interstitial H near the interface of amorphous Al2O3 on bixbyite In2O3(001) (2.6 Å into the bixbyite In2O3 from interface 2, bonded to 1 O at charge +1, bonded to 1 Al + 1 In at charge -1) was studied in DFT-r2SCAN (remark: one site in one model; a metastable level in HSE06; not converged with the cell's size; its depth differs with its charge; the same calculation in HSE06 missed its lab check), where its transition level above valence band of bixbyite In2O3 (0/-1) equals 0.77 eV.